Calculated properties

## PuIn₂ [#65], +1.5% (100) biaxial strain
optB86b-vdW results
remark: not the ground state
electronic DOS in a window of about ±0.4 eV centered on the Fermi energy: 2.482 states/eV per atom
maximum atom-resolved spin moment: 5.227 Bohr magnetons